Calculations on the reaction MoCp2H2 → MoH(C5H5)2* + H* (MoCp2H2 = bis(cyclopentadienyl)dihydridomolybdenum) on hydroxylated monoclinic ZrO2(-111), with 4.5 bridging OH per nm² (1.33 nm² cell) with rev-vdW-DF2//r2SCAN+rVV10 (remark: r2SCAN+rVV10 missed its lab check on barriers) yield a ΔE<sub>TS</sub> (vs. separated reactants) of 1.43 eV. Calculations on the reaction [C2H3O2]* + Mo(CO)6 → [C2H3O2]Mo(CO)5* + CO at a full inhibitor layer of acetic acid (bound by AcOH + OH* → C2H3O2* + H2O; 5.4 per nm²) on amorphous Al<sub>2</sub>O<sub>3</sub> surface bearing 7.2 OH groups per nm² (1.11 nm² cell) with rev-vdW-DF2//r2SCAN+rVV10 (remark: not checked against measurements; one patch of a glass that a learned potential made; the reference layer relaxed to a lower form; the slab has a lower form) yield a ΔE<sub>TS</sub> (vs. separated reactants) of 0.92 eV, an activation barrier relative to the adsorbed state of 1.32 eV, a reaction energy from the separated reactants to the adsorbed products of 0.31 eV and a reaction energy from the separated reactants to the separated products of 0.45 eV. With PBE0-D3(BJ) on r2SCAN+rVV10 geometries, we obtain for the reaction Si-C + H2 → Si-H + H-C of one molecule with one Si-C bond in amorphous Si<sub>40</sub>O<sub>40</sub>N<sub>18</sub>C<sub>10</sub>H<sub>14</sub> cell representing SiOCN with 11 at.% H (at one 1.98 Å bond picked for a low product, with the attacked Si bonded to 3 O and 1 C, and the leaving C to 2 H and 2 Si at angles of 101°, 102° and 140° to the bond) (remark: barely checked against measurements; the glass is a bond-switching model; other bonds change too; probably about 0.2 eV too low, to judge by coupled cluster on molecules) a barrier height ΔE‡ relative to the infinitely separated molecule and glass of 1.95 eV and a ΔE‡ relative to the molecule's lowest minimum beside the bond of 2.12 eV. With r2SCAN+rVV10, we obtain for the etch step (*Si)3Si• + BCl3(g) → (*Si)3SiCl + BCl2(g) (the dangling bond taking Cl from BCl3) on H/Si(111) at a coverage of one H on every top-layer Si atom (1.15 nm² cell) (remark: this method missed its lab check on barriers; semilocal DFT tends to lower or remove radicals' barriers) a transition state energy E<sub>TS</sub> referenced to the free reactants of 0.61 eV and an E(TS) − E(adsorbed products) of 0.10 eV. Calculations on the reaction [C4H12NSi]* + Ru(dmbd)(CO)3 → [C4H12NSi]Ru(dmbd)(CO)2* + CO (Ru(dmbd)(CO)3 = tricarbonyl(2,3-dimethylbutadiene)ruthenium) at a full inhibitor layer of bis(dimethylamino)dimethylsilane (bound by SiMe2(NMe2)2 + H* → SiC4H12N* + C2H7N; 2.1 per nm²) on amorphous SiO<sub>2</sub> surface bearing 4.1 OH groups per nm² (1.45 nm² cell) with ωB97M-V//r2SCAN+rVV10 (remark: not checked against measurements; an unconfirmed saddle; one patch of a glass that a learned potential made; the slab has a lower form) yield a ΔE<sub>TS</sub> (vs. separated reactants) of 1.05 eV and an activation barrier relative to the adsorbed state of 1.86 eV. Calculations on the reaction MoCp2H2 → MoH2(C5H5)* + C5H5* (MoCp2H2 = bis(cyclopentadienyl)dihydridomolybdenum) at a full inhibitor layer of acetylacetone (enol) (bound by Hacac → C5H7O2* + ½ H2; 3.4 per nm²), less one molecule per cell, on bare TiN(100) (1.78 nm² cell) with rev-vdW-DF2//r2SCAN+rVV10 (remark: not checked against measurements; a structure isn't fully relaxed; from a constrained structure, not a true saddle; its electronic state is in doubt) yield a ΔE<sub>TS</sub> (vs. separated reactants) of 3.49 eV, an activation barrier relative to the adsorbed state of 3.93 eV and a shift of the transition-state energy by the inhibitor, inhibited less uninhibited surface, each at its best site of 5.16 eV. With r2SCAN+rVV10, we obtain for the reaction Mo(PhEt)2 → Mo(PhEt)* + PhEt* (Mo(PhEt)2 = bis(ethylbenzene)molybdenum) at a full inhibitor layer of butanal (bound by butanal → C4H7O* + ½ H2; 5.9 per nm²) on clean Mo(110) surface (1.54 nm² cell) (remark: not checked against measurements; a surface atom is drawn up, over an unknown barrier; from a constrained structure, not a true saddle) a ΔE<sub>TS</sub> (vs. separated reactants) of 7.97 eV, an activation barrier relative to the adsorbed state of 8.64 eV and a shift of the transition-state energy by the inhibitor, inhibited less uninhibited surface, each at its best site of 11.23 eV. With ωB97M-V//r2SCAN+rVV10 with a CCSD(T) cluster correction, we obtain for the reaction N-H* + SiMe3(NHSiMe3) → N-SiMe3* + SiMe3(NH2) (SiMe3(NHSiMe3) = hexamethyldisilazane) on a-Si<sub>3</sub>N<sub>4</sub> with an areal density of 4.3 per nm² for NH<sub>2</sub> and 4.3 per nm² for NH (1.16 nm² cell) (remark: r2SCAN+rVV10 missed its lab check on barriers; its edge-sharing tetrahedra may be unusually reactive; one patch of a glass that a learned potential made; the slab has a lower form) a ΔE<sub>TS</sub> (vs. separated reactants) of 0.97 eV. Calculations on the reaction RuO4 → RuO3* + O* at a full inhibitor layer of trimethoxy(propyl)silane (bound by Si(nPr)(OMe)3 → SiC6H15O3* + ½ H2; 1.9 per nm²) on bare Ru(0001) (1.57 nm² cell) with rev-vdW-DF2//r2SCAN+rVV10 (remark: not checked against measurements; a structure isn't fully relaxed; from a constrained structure, not a true saddle; its electronic state is in doubt) yield a ΔE<sub>TS</sub> (vs. separated reactants) of -4.08 eV and a shift of the transition-state energy by the inhibitor, inhibited less uninhibited surface, each at its best site of 0.46 eV. With rev-vdW-DF2//r2SCAN+rVV10, we obtain for the reaction ZrCl4 → ZrCl3* + Cl* at a full inhibitor layer of (dimethylamino)trimethylsilane (bound by SiMe3(NMe2) → SiC5H14N* + ½ H2; 2.0 per nm²), less one molecule per cell, on bare W(110) (1.48 nm² cell) (remark: not checked against measurements) a ΔE<sub>TS</sub> (vs. separated reactants) of -3.20 eV, an activation barrier relative to the adsorbed state of 0.35 eV and a reaction energy from the separated reactants to the adsorbed products of -3.21 eV. With rev-vdW-DF2//r2SCAN+rVV10, we obtain for the reaction O-H* + HfCp2Cl2 → O-Hf(C5H5)Cl2* + CpH (HfCp2Cl2 = dichlorobis(cyclopentadienyl)hafnium) at a full inhibitor layer of acetylacetone (enol) (bound by Hacac + OH* → C5H7O2* + H2O; 3.3 per nm²) on amorphous HfO<sub>2</sub> surface bearing 6.7 OH groups per nm² (1.19 nm² cell) (remark: not checked against measurements; from a constrained structure, not a true saddle; one patch of a glass that a learned potential made) a ΔE<sub>TS</sub> (vs. separated reactants) of 3.43 eV, an activation barrier relative to the adsorbed state of 4.06 eV and a shift of the transition-state energy by the inhibitor, inhibited less uninhibited surface, each at its best site of 3.85 eV. Calculations on the reaction Si-C + NH3 → Si-NH2 + H-C of one molecule with one Si-C bond in CH<sub>2</sub>-bridged OSG (SiCOH) with CH<sub>2</sub> at 25% of the bridging sites (modeled as Si<sub>32</sub>C<sub>16</sub>O<sub>48</sub>H<sub>32</sub>) (at one 1.86 Å bond picked for a low transition state, with the attacked Si bonded to 2 O and 2 C, and the leaving C to 2 H and 2 Si at angles of 105°, 106° and 126° to the bond) with rev-vdW-DF2 on r2SCAN+rVV10 geometries (remark: barely checked against measurements; the glass is a bond-switching model; probably about 0.2 eV too low, to judge by coupled cluster on molecules) yield a barrier height ΔE‡ relative to the infinitely separated molecule and glass of 1.65 eV and a ΔE‡ relative to the molecule's lowest minimum beside the bond of 2.02 eV. Calculations on the reaction [C4H9S]* + MoO2Cl2 → Cl* + [C4H9S]MoO2Cl at a full inhibitor layer of butanethiol (bound by BuSH + OH* → C4H9S* + H2O; 5.2 per nm²), less one molecule per cell, on amorphous InGaZnO<sub>4</sub> surface bearing 6.9 OH groups per nm² (1.16 nm² cell) with HSE06-D3(BJ)//r2SCAN+rVV10 (remark: not checked against measurements; an unconfirmed saddle; one patch of a glass that a learned potential made; the slab has a lower form) yield a ΔE<sub>TS</sub> (vs. separated reactants) of -0.57 eV and an activation barrier relative to the adsorbed state of 0.22 eV. With optB88-vdW//r2SCAN+rVV10, we obtain for the reaction RuO4 → RuO3* + O* at a full inhibitor layer of 1-hexyne (bound by BuCCH → C6H9* + ½ H2; 6.1 per nm²), less one molecule per cell, on clean Cu(111) surface (1.48 nm² cell) (remark: not checked against measurements; from a constrained structure, not a true saddle) a ΔE<sub>TS</sub> (vs. separated reactants) of -2.42 eV, an activation barrier relative to the adsorbed state of 0.45 eV and a shift of the transition-state energy by the inhibitor, inhibited less uninhibited surface, each at its best site of -0.53 eV. With r2SCAN+rVV10, we obtain for the reaction Si-CH3 + HCl → Si-Cl + CH4 of one molecule with one Si-CH3 bond in hydrogenated amorphous silicon-carbon alloy (a-SiC:H) with 42 at.% H (model composition Si<sub>40</sub>C<sub>44</sub>H<sub>60</sub>) (at one 1.89 Å bond picked as typical, with the attacked Si bonded to 3 C and 1 Si, and the leaving C to 3 H and 1 Si at angles of 107°, 107° and 119° to the bond) (remark: barely checked against measurements; the glass is a bond-switching model; probably about 0.2 eV too low, to judge by coupled cluster on molecules; the highest of 2 saddles) a barrier height ΔE‡ relative to the infinitely separated molecule and glass of 1.53 eV and a ΔE‡ relative to the molecule's lowest minimum beside the bond of 2.05 eV. With optB88-vdW//r2SCAN+rVV10, we obtain for the reaction Ru(EtCp)2 → C14H17Ru* + H* (by C-H scission; Ru(EtCp)2 = bis(ethylcyclopentadienyl)ruthenium) at a full inhibitor layer of butanal (bound by butanal → C4H7O* + ½ H2; 6.1 per nm²), less one molecule per cell, on bare Co(0001) (1.47 nm² cell) (remark: not checked against measurements; the reference layer relaxed to a lower form) a ΔE<sub>TS</sub> (vs. separated reactants) of 0.94 eV, an activation barrier relative to the adsorbed state of 1.66 eV, a shift of the transition-state energy by the inhibitor, inhibited less uninhibited surface, each at its best site of 1.39 eV and a reaction energy from the separated reactants to the adsorbed products of 0.68 eV. Calculations on the reaction Si-O + NH3 → Si-NH2 + H-O of one molecule with one Si-O bond in a-SiOₓ (x = 1.75, Si<sub>40</sub>O<sub>70</sub> model) (at one 1.63 Å bond picked for a low product, with the attacked Si bonded to 4 O, and the leaving O to 2 Si at an angle of 139° to the bond) with rev-vdW-DF2 on r2SCAN+rVV10 geometries (remark: barely checked against measurements; the glass is a bond-switching model; probably about 0.2 eV too low, to judge by coupled cluster on molecules) yield a barrier height ΔE‡ relative to the infinitely separated molecule and glass of 0.59 eV and a ΔE‡ relative to the molecule's lowest minimum beside the bond of 0.93 eV. With r2SCAN+rVV10, we obtain for the reaction Ga(CH3)3(g) + H* → Ga(CH3)2* + CH4(g) (exchange with a surface group; the molecule's C atom bonds to the surface group's H atom, and the rest of the molecule stays on the surface) at a surface N adatom on N-adatom 2×2 surface of GaN(0001), covered with H (1.05 nm² cell) (remark: not checked against measurements; a lower path may exist) a relative energy of the transition state (zero = separated reactants) of 0.51 eV and a reverse activation barrier measured from the adsorbed final state of 1.67 eV. Calculations on the reaction O-H* + HfCl4 → O-HfCl3* + HCl at a full inhibitor layer of butanethiol (bound by BuSH + OH* → C4H9S* + H2O; 4.1 per nm²), less one molecule per cell, on amorphous MoO<sub>3</sub> slab with a surface OH density of 4.1 per nm², modeling the native oxide on molybdenum (1.46 nm² cell) with HSE06-D3(BJ)//r2SCAN+rVV10 (remark: not checked against measurements; from a constrained structure, not a true saddle; one patch of a glass that a learned potential made; the products lie above the transition state) yield a ΔE<sub>TS</sub> (vs. separated reactants) of -0.71 eV and a shift of the transition-state energy by the inhibitor, inhibited less uninhibited surface, each at its best site of -0.20 eV. Calculations on the reaction Si-O + CH3OH → Si-OCH3 + H-O of one molecule with one Si-O bond in organosilicate glass (SiCOH) with CH3/Si = 2/3 (Si<sub>27</sub>C<sub>18</sub>O<sub>45</sub>H<sub>54</sub> model) (at one 1.62 Å bond picked as typical, with the attacked Si bonded to 3 O and 1 C, and the leaving O to 2 Si at an angle of 150° to the bond) with r2SCAN+rVV10 (remark: barely checked against measurements; the glass is a bond-switching model; probably about 0.2 eV too low, to judge by coupled cluster on molecules) yield a barrier height ΔE‡ relative to the infinitely separated molecule and glass of 1.26 eV and a ΔE‡ relative to the molecule's lowest minimum beside the bond of 1.67 eV. With r2SCAN+rVV10, we obtain for the reaction Si-O + HCl → Si-Cl + H-O of one molecule with one Si-O bond in Si<sub>42</sub>C<sub>10</sub>O<sub>64</sub> model of amorphous silicon oxycarbide containing 9 at.% carbon and no hydrogen (at one 1.7 Å bond picked for a low transition state, with the attacked Si bonded to 3 O and 1 C, and the leaving O to 2 Si at an angle of 125° to the bond) (remark: barely checked against measurements; the glass is a bond-switching model; probably about 0.2 eV too low, to judge by coupled cluster on molecules) a barrier height ΔE‡ relative to the infinitely separated molecule and glass of 0.30 eV and a ΔE‡ relative to the molecule's lowest minimum beside the bond of 0.79 eV. Calculations on the reaction Si-O + H2O → Si-OH + H-O of one molecule with one Si-O bond in La<sub>2</sub>Si<sub>2</sub>O<sub>7</sub> with an amorphous structure (at one 1.6 Å bond picked as typical, with the attacked Si bonded to 4 O, and the leaving O to 1 Si and 2 La at angles of 124° and 134° to the bond) with rev-vdW-DF2 on r2SCAN+rVV10 geometries (remark: barely checked against measurements; a learned potential made the glass; other bonds change too; probably about 0.2 eV too low, to judge by coupled cluster on molecules; the search is unsure in glasses with a metal; the highest of 3 saddles; a higher saddle may lie on the way) yield a barrier height ΔE‡ relative to the infinitely separated molecule and glass of 0.97 eV. Calculations on the reaction MoO2Cl2 → MoO2Cl* + Cl* at a full inhibitor layer of ethanol (bound by EtOH → C2H5O* + H*; 5.1 per nm²), less one molecule per cell, on bare (001) face of TiSi<sub>2</sub> in the C54 structure (Strukturbericht notation) (1.57 nm² cell) with rev-vdW-DF2//r2SCAN+rVV10 (remark: not checked against measurements; an unconfirmed saddle; other bonds change too; the inhibitors move aside, over an unknown barrier; the slab has a lower form) yield a ΔE<sub>TS</sub> (vs. separated reactants) of -0.96 eV and an activation barrier relative to the adsorbed state of 0.62 eV. Calculations on the reaction [C2H3O2]* + Hf(NMe2)4 → NMe2* + [C2H3O2]Hf(NMe2)3* (Hf(NMe2)4 = tetrakis(dimethylamido)hafnium) at a full inhibitor layer of acetic acid (bound by AcOH + OH* → C2H3O2* + H2O; 4.1 per nm²) on amorphous TiO<sub>2</sub> surface bearing 4.1 OH groups per nm² (1.46 nm² cell) with optB88-vdW//r2SCAN+rVV10 (remark: not checked against measurements; a higher saddle may lie on the way; an unconfirmed saddle; one patch of a glass that a learned potential made) yield a ΔE<sub>TS</sub> (vs. separated reactants) of -0.52 eV and an activation barrier relative to the adsorbed state of 0.68 eV.